the reaction NH3* → NH2* + H* on Sc/Si-terminated ScSi(010) (axes c < a < b)
functional: optB88-vdW//rev-vdW-DF2
remark: not checked against measurements
reaction energy for separately adsorbed reactants and products: -0.84 eV

La₂O₃ in non-crystalline form, reaction La-O + HCl → La-Cl + H-O of one molecule with one La-O bond, single representative site, r(La–O) = 2.41 Å, 6 O on the attacked La, 4 La on the leaving O, angles to the bond 95°/98°/110°
functional: rev-vdW-DF2 on r2SCAN+rVV10 geometries
remark: the same calculation in r2SCAN+rVV10 missed its lab check on reaction energies; a learned potential made the glass; other bonds change too; the search is unsure in glasses with a metal; the molecule falls apart with no barrier; the attacked bond doesn't fully break
energy of the product minus that of the free molecule plus the empty glass: -1.45 eV

Al(CH₃)* + H* → Al* + CH₄* on the Pt(111) surface
functional: rev-vdW-DF2
remark: this method puts whole depositions too far uphill
reaction energy for separately adsorbed reactants and products: 0.68 eV

the reaction CH2CH2C(O)CHCCCH* → CH2CH2CO* + CHCCCH* on Ir(100)
functional: rev-vdW-DF2
remark: not checked against measurements
reaction energy for separately adsorbed reactants and products: -0.47 eV

amorphous Sc2O3, reaction Sc-O + HF → Sc-F + H-O of one molecule with one Sc-O bond, mean over 3 typical bonds
functional: PBE0-D3(BJ) on r2SCAN+rVV10 geometries
remark: the same calculation in r2SCAN+rVV10 missed its lab check on reaction energies; a learned potential made the glass; the search is unsure in glasses with a metal; many such bonds gave no path; at some sites the attacked bond doesn't fully break; at some sites it includes a lasting rearrangement of the glass
energy of the product minus that of the free molecule plus the empty glass: -0.23 eV

SiH₂Br₂* → SiHBr₂* + H* elementary reaction on Si-terminated ZrSi₂ ((021) facet, axes c < a < b)
functional: rev-vdW-DF2
remark: not checked against measurements
reaction energy for separately adsorbed reactants and products: -1.25 eV

otherwise H-covered 3C-SiC(001)-2×1, reaction SiHCl(g) → SiHCl* (addition to dangling bonds; one Si atom bonds to the bare site) at a bare Si atom, adjacent Si-H group, surface supercell of 1.52 nm²
functional: HSE06-D3(BJ)//r2SCAN+rVV10
remark: not checked against measurements
reaction energy ΔE, separated reactants → product: -2.59 eV

loss of one F atom from adsorbed AlFI to the surface, forming AlI* and F*, on Al-terminated Ni₂Al₃(101̄1)
functional: RPBE//rev-vdW-DF2
remark: this method puts whole depositions too far uphill
reaction energy for separately adsorbed reactants and products: -0.47 eV

Y₂Si₂O₇ in non-crystalline form, reaction Si-O + HF → Si-F + H-O of one molecule with one Si-O bond, local geometry of one site picked for a low-energy final state: 1.65 Å bond from the attacked Si (4 O ligands) to the leaving O (bound to 1 Si and 2 Y, angles to the bond 92° and 122°)
functional: PBE0-D3(BJ) on r2SCAN+rVV10 geometries
remark: the same calculation in r2SCAN+rVV10 missed its lab check on reaction energies; a learned potential made the glass; other bonds change too; the search is unsure in glasses with a metal; the molecule falls apart with no barrier
energy of the product minus that of the free molecule plus the empty glass: -1.30 eV

reaction Ni(CO)* → Ni* + CO* on Si-terminated NiSi2(111) precovered with 15.6 Ni per nm², surface cell area 1.15 nm²
functional: rev-vdW-DF2
remark: this method puts whole depositions too far uphill
reaction energy for separately adsorbed reactants and products: 0.29 eV

GeO₂ in non-crystalline form, reaction Ge-O + HBr → Ge-Br + H-O of one molecule with one Ge-O bond, for cleavage of one 1.74 Å bond selected for a low transition-state energy, where the attacked Ge has 4 O neighbors and the departing O has 2 Ge neighbors, with an Ge–O–Ge angle of 131°
functional: PBE0-D3(BJ) on r2SCAN+rVV10 geometries
remark: the same calculation in r2SCAN+rVV10 missed its lab check on reaction energies; a learned potential made the glass; the attacked bond doesn't fully break
energy of the product minus that of the free molecule plus the empty glass: -0.28 eV

SiH₃CH₃(ads) → CH₃(ads) + SiH₃(ads) on Mo₅Si₃(110) with Si termination
functional: rev-vdW-DF2
remark: not checked against measurements
reaction energy for separately adsorbed reactants and products: -0.20 eV

CH₃CH₂I(ad) → C₂H₅(ad) + I(ad) on EtCp/Mo(110) (EtCp precoverage 2.3 × 10¹⁴ cm⁻²), surface cell area 1.75 nm²
functional: rev-vdW-DF2
remark: not checked against measurements
reaction energy for separately adsorbed reactants and products: -1.89 eV

amorphous Al3O3N, reaction Al-O + NH3 → Al-NH2 + H-O of one molecule with one Al-O bond, at one 1.78 Å bond picked for a low transition state and for a low product, with the attacked Al bonded to 4 O and 1 N, and the leaving O to 3 Al at angles of 131° and 134° to the bond
functional: r2SCAN+rVV10
remark: this method missed its lab check on reaction energies; a learned potential made the glass; other bonds change too; the search is unsure in glasses with a metal; the attacked bond doesn't fully break
energy of the product minus that of the free molecule plus the empty glass: 0.06 eV

hydrogen-passivated Ge(100)-2×1 surface with one hydrogen atom on each dimer atom, etch step F2(g) → 2 F (together on a further Ge), with the surface's Ge-Ge parted (the first reaction of F2 near the Ge-Ge dimer bond of (*Ge)2(*GeH)GeF), 1.28 nm² surface cell
functional: r2SCAN+rVV10
remark: not checked against measurements
ΔE (separated reactants → product): -4.22 eV

reaction Cu(cyclo[CCH2CH2CHCHCH2CH2CH])(hfac)* → Cu(hfac)* + cyclo[CCH2CH2CHCHCH2CH2CH]* on Al/Cu-terminated θ-CuAl2(101), hfac: hexafluoroacetylacetonate
functional: optB88-vdW//rev-vdW-DF2
remark: this method puts whole depositions too far uphill
reaction energy for separately adsorbed reactants and products: -0.47 eV

the reaction CHCCHCO* → CHCCH* + CO* on Rh(100)
functional: RPBE//rev-vdW-DF2
remark: not checked against measurements
reaction energy for separately adsorbed reactants and products: -0.71 eV

hydrogen-passivated Si₀.₅Ge₀.₅(100)-2×1 surface with a single H bonded to every dimer atom, etch step (*GeH)(*Si)2SiH + H(g) → (*Si)2SiH2 + *GeH• (H• breaking the Si-Ge dimer bond, from the Si side), at a site with one Si that starts bonded to H at 1.49, Si at 2.35, Si at 2.36 and Ge at 2.46 Å, whose 2.46 Å bond breaks, 1.22 nm² cell
functional: RPBE//r2SCAN+rVV10
remark: not checked against measurements; one random arrangement of the alloy
ΔE (separated reactants → product): -1.32 eV

the reaction CH3CH2OH* → CH2CH2OH* + H* on Ru(0001) precovered with 1.9 chd per nm², 1.59 nm² cell, chd: 1,3-cyclohexadiene
functional: RPBE//rev-vdW-DF2
remark: not checked against measurements
reaction energy for separately adsorbed reactants and products: 0.28 eV

decomposition of adsorbed SiCl₂CH₂CHCH₂ to adsorbed CH₂CHCH₂ and adsorbed SiCl₂ on Co/Si-terminated CoSi₂(110)
functional: RPBE//rev-vdW-DF2
remark: not checked against measurements
reaction energy for separately adsorbed reactants and products: 0.47 eV

SiBrCl₃* → SiBrCl₂* + Cl* on the Si/Ti-terminated C54-TiSi₂(131) surface (lattice parameters a < b < c)
functional: rev-vdW-DF2
remark: not checked against measurements
reaction energy for separately adsorbed reactants and products: -2.59 eV

SiHCl₃* → SiCl₃* + H* on Si-terminated TaSi₂(101̄2) with 7.9 Si/nm² preadsorbed, surface cell area 1.53 nm²
functional: r2SCAN+rVV10//rev-vdW-DF2
remark: not checked against measurements
reaction energy for separately adsorbed reactants and products: -0.27 eV

GaF3(01-12) at its fivefold site, ligand transfer F* + GeCl4 → Cl* + GeFCl3, which hands Cl to a top Ga atom (originally bonded to 5 F), 2.01 nm² cell
functional: ωB97M-V//r2SCAN+rVV10
remark: not checked against measurements; the ligand ends on another atom
E(separated products) − E(most strongly bound state found): 1.24 eV

bare RuO₂(110) surface, etch step CCl4(g) → CCl3 (on 1 Ru) + Cl (on 1 Ru), where the CCl3 is held only through its Cl, with no bond from its C to the surface (CCl4 breaking its C-Cl bond), 1.18 nm² surface cell
functional: RPBE//r2SCAN+rVV10
remark: not checked against measurements; a far lower form of the product probably exists; its electronic state is in doubt; r2SCAN+rVV10's magnetism here may be an artefact
ΔE_rxn (separated reactants → product): 0.40 eV